Calculated properties

compound; symmetry; system; theory; remark; result
OH-terminated α-cristobalite SiO₂(101) bearing 4.9 single Si–OH groups per square nanometer; -; "C atom (in C6H18ClGaSbSi2; bonded to 3 H and Si; one of 6 alike) of the adsorbed product of the step O-GaCl2* + Sb(SiMe3)3 → O-GaCl(Sb(SiMe3)2)* + SiMe3Cl (earlier: GaCl3 monomer binds at O-H and loses Cl as HCl), areal coverage of 0.61 per square nanometer"; r2SCAN on r2SCAN+rVV10 geometries; "the product may have lower forms; less sure, as electrons probably drifted into a level that the hole pulls down"; "atoms-in-molecules (AIM) charge on C with the core vacancy present and its charge counted -1.38 e; number of electrons gained by the adsorbate on core-hole formation from Bader analysis, which overestimates the charge transfer 0.08"
AlN; -; Ca-Mg pair (Ca_Al–Mg_Al), charge -1, spin 1/2, about Cs symmetry, nucleus: Mg with 4 N at 2.00 to 2.08 Å, part of the defect, 2.08 Å from the atom with the most spin; HSE06 hybrid DFT; -; "²⁵Mg NQCC 11.4 MHz; asymmetry of the EFG tensor 0.18; Voronoi spin population of the atom 0.000 electrons; local s-channel spin population (PAW-sphere projection) -0.001 electrons; p-projected spin magnetization within the atom's PAW sphere -0.001 electrons; d-orbital spin population in the atom's PAW sphere 0.001 electrons"
GaP; -; Asᵢ diffusion, path: the lowest for long-range travel, charge +1; HSE06 hybrid DFT; "a rival form or path lies close; not checked against measurements"; "migration volume ΔV_m = ∂E_m/∂P -1.6 Å3; minimum ∂E_m/∂ε_biax over orientations, (001) plane, tensile strain positive -12 meV/%; highest slope of migration energy vs. tensile biaxial strain in the (001) plane among hop orientations 43 meV/%; lower limit over orientations of the slope of hopping barrier versus tensile strain, uniaxial loading along [110] -68 meV/%; highest change in migration barrier per unit tensile strain over all orientations, uniaxial stress along [110] 67 meV/%"
a-InGaZnO (In:Ga:Zn = 2:3:1); -; O atom (neighbours Ga at 1.83 Å (which has 4 O), Ga at 1.88 Å (4 O), In at 2.12 Å (5 O)), pristine, quenched model 7; LAK ΔSCF on r2SCAN geometries; "not checked against measurements; a learned potential made the glass"; O 1s core-level binding energy shift relative to the O average in the defect-free film 0.33 eV
NbAl3; I4/mmm; He trapped at a vacancy of Nb, He next to 12 Al, including the vacancy's formation, He taken from He gas, removed Nb referred to the pure element; r2SCAN meta-GGA; not checked against measurements; "solution energy without ZPE correction 3.81 eV; E_sol (with ZPE) 3.89 eV"
amorphous Al₂O₃ surface at a coverage of 7.2 F atoms per nm²; -; Si atom (bonded to 2 N and 2 C) of intact adsorbed SiMe2(NMe2)2, areal coverage of 0.90 per square nanometer; PBEsol ΔSCF on r2SCAN+rVV10 geometries; "not checked against measurements; one small patch, and a learned potential made the glass; the surface is metastable, as it has a lower form"; Si 2p3/2 BE shift vs. Si bonded to 2 N and 2 C in Me2Si(NMe2)2(g) 2.46 eV
the gas-phase oxidative addition Rh(CH2CHCH2)(CO)2 + CH4 → RhH(CH2CHCH2)(CH3)(CO)2; -; -; transition-state theory with Eckart tunneling on PBE0-D3(BJ)//ωB97X-D3(BJ); "the same calculation in ωB97M-V missed its lab check on rates; may be far slower at low pressure"; "log10 k at 100 °C (high-pressure limit, k in cm³ molecule⁻¹ s⁻¹) -35.1; log10 k at 200 °C (high-pressure limit, k in cm³ molecule⁻¹ s⁻¹) -30.4; log10 k at 300 °C (high-pressure limit, k in cm³ molecule⁻¹ s⁻¹) -27.3; log10 k at 400 °C (high-pressure limit, k in cm³ molecule⁻¹ s⁻¹) -25.1"
gaseous Cr(CO)5; -; name: pentacarbonylchromium; r2SCAN-D4//ωB97X-D3(BJ); -; EA_ad 2.42 eV
an intermediate of the gas-phase ligand exchange RhCl(PF3)2 + Al(C2H5)3 → Rh(C2H5)(PF3)2 + Al(C2H5)2Cl; -; singlet, with both the old and the new bonds; ωB97M-V//ωB97X-D3(BJ); not checked against measurements; enthalpy at 298 K with respect to the infinitely separated reactants -174.9 kJ mol⁻¹
adsorbate-free (100) surface of Si₀.₅Ge₀.₅ with p(2×2)-ordered tilted dimers; -; "Cl atom (bonded to Ta; Cl-Ta 2.31 Å; one of 3 alike) of intact adsorbed TaCl5, areal coverage of 0.82 per square nanometer"; r2SCAN ΔSCF on r2SCAN+rVV10 geometries; "not checked against measurements; one random arrangement of the alloy; partly dissociated, with a bond stretched by over 18%; less sure, as electrons probably drifted into a level that the hole pulls down"; "ΔBE Cl 2p3/2 vs. gaseous TaCl₅ reference averaged over 5 Cl atoms bonded to Ta -1.91 eV; core-hole screening (final-state) term of the Cl 2p3/2 shift relative to Cl bonded to Ta in gaseous TaCl₅, a 5-atom average -1.87 eV"
gaseous CHFBr; -; name: bromofluoromethyl radical; binary-encounter-Bethe (BEB) theory on G0W0 levels//ωB97X-D3(BJ); not checked against measurements; "electron-impact TICS at 70 eV 7.28 Å²; electron-impact TICS at 100 eV 7.16 Å²; electron-impact TICS at 200 eV 5.80 Å²; electron-impact TICS at 500 eV 3.47 Å²; electron-impact TICS at 1000 eV 2.12 Å²"
clean Ir(111); -; "C atom (bonded to 3 H and N; C-N 1.44 Å) of intact adsorbed Al(NMe2)3, areal coverage of 0.98 per square nanometer"; RPBE ΔSCF on r2SCAN+rVV10 geometries; not checked against measurements; core-level C 1s binding-energy shift (relative to C bonded to 3 H and N in gaseous Al(NMe2)3, after adding the adsorbate-free surface's work function) -0.90 eV
CF₂C(O)CHC(CF₃)O* → CF₂C(O)CC(CF₃)O* + H* on η2-CuAl(001) (Al/Cu-terminated, axis convention b < c < a); -; -; RPBE//rev-vdW-DF2; -; reaction barrier measured from the adsorbed reactant 1.79 eV
Y atom dissolved interstitially in amorphous Si₄O₅N₂; -; charge q = 0, average of all cells; r2SCAN meta-GGA; a learned potential made the glass; glass strain energy at the top of the migration barrier 9.38 eV
coherently strained Si₀.₅Ge₀.₅ on (001) silicon; -; "Ge atom (bonded to 1 Si at 2.41 Å and 2 Ge at 2.46 to 2.53 Å; 2.0 Å from the defect's centre; 2.0 Å into the Si0.5Ge0.5 from the interface) at a Si vacancy (charge -1; spin moment 1 μB; 0.7 Å into the Si0.5Ge0.5 from the interface) in a stack"; r2SCAN ΔSCF on HSE06 geometries; "atoms' shifts narrowly missed their lab check; one small model of the interface; the mean of any spin-split line"; XPS binding-energy shift of Ge 2p from the same atom's defect-free value -0.81 eV
interstitial H near the SiO₂/Al₀.₂₅Ga₀.₇₅N interfaces on both polar faces; -; 2.4 Å into the amorphous SiO2 from interface 1, the metal face, (0001), of Al0.25Ga0.75N against SiO2, bonded to 1 O at charge +1, bonded to 1 Al + 1 Si at charge -1; r2SCAN meta-GGA; "one site in one model; one charge is only metastable; the H stays a proton, with its electrons on the stack's own atoms; the same calculation in HSE06 missed its lab check"; E(+1/0) − E_V, with E_V of Al₀.₂₅Ga₀.₇₅N 3.25 eV
Al2O3 on GaN(0001); -; "Ga atom (bonded to 3 N at 1.95 to 1.97 Å and 1 O at 1.96 Å; 5.3 Å from the defect's centre; 0.8 Å into the GaN from the interface at the Ga face (0001) of GaN) at a Ga vacancy (charge 0; spin moment 3 μB; 6.1 Å into the GaN from the interface at the Ga face (0001) of GaN) in a stack"; PBEsol ΔSCF on HSE06 geometries; "atoms' shifts narrowly missed their lab check; one small model of the interface; the glass has partly ordered"; "initial-state Ga 2p CLS vs. the mean line of the defect-free GaN interior 0.15 eV; screening contribution to the Ga 2p core-level shift, referenced to the average inside the GaN without the defect 0.15 eV"
Hf atom dissolved interstitially in amorphous Ir₄₅Ta₅₅; -; starting positions at the largest voids, after relaxation, mean over sites; RPBE on r2SCAN geometries; "the same calculation in r2SCAN missed its lab check; a learned potential made the glass; single hops understate the barrier to diffusion"; single-hop diffusion barrier, easiest hop 1.39 eV
the reaction Mo(OH)Cl4* → MoCl4* + OH* on Si-terminated Mo5Si3(110); -; -; rev-vdW-DF2; this method missed its lab check; reaction barrier measured from the adsorbed reactant 0.28 eV
gas-phase dissociative electron attachment e⁻ + CrO2(OH)(OtBu) → CrO(OH)(OtBu)⁻ + O; -; -; ωB97M-V//ωB97X-D3(BJ); "not checked against measurements; the double hybrid and the other functionals disagree"; thermochemical threshold at 0 K 2.13 eV
the reaction Rh(C2H4)2(Cp)* → Rh(C2H4)2* + (Cp)* on Rh(111) precovered with 10.2 O per nm²; -; 1.57 nm² cell; harmonic transition-state theory on r2SCAN+rVV10//rev-vdW-DF2; "the same calculation in rev-vdW-DF2 missed its lab check on clean surfaces' barriers; the barrier may be too high, as the path starts above the reactants' lowest state; DFT didn't follow the whole path; the slab's lower magnetic state isn't used; may be too fast, as any rise to the separated fragments isn't counted"; log10 of the reactive sticking coefficient at 300 °C, neglecting site blocking by the layer -5.1
amorphous In-Zn-O with In:Zn = 1:5; -; "Zn atom (bonded to 4 O; 2.94 Å from the defect) at interstitial H (charge +1; as a hydroxyl; nearest metals Zn at 2.3 Å, Zn at 2.4 Å, Zn at 2.6 Å, Zn at 2.7 Å and Zn at 2.8 Å)"; HSE06 on r2SCAN geometries; "such values missed their lab check; a learned potential made the glass; includes a lasting rearrangement of the glass"; QCC C_Q for Zn-67 30.2 MHz
aqueous [Ca(C₆H₆O₇)(H₂O)₅] complex; -; "dodecahedral, singlet, ligand bound by 1 alcohol OH and 2 carboxyl O, protonated at carboxyl O and coordinated alcohol O; ligand, in any protonation state: citrate"; B3LYP-D4/C-PCM with no outer waters; -; "oxygen–hydrogen bond length for the most positive hydrogen 0.969 angstrom; zero-point vibrational energy 648.6 kJ mol⁻¹; CN_Ca 8"
Si; -; N-O pair (N_Si–Oᵢ), N↑ − N↓ equivalent to 1 μB at q = 0 and 0 μB at q = -1; HISS; such values missed their lab check; "vertical photoionization energy for electron emission from charge state -1 0.46 eV; vertical optical emission energy, defect to valence band, charge -1 before capture 0.96 eV"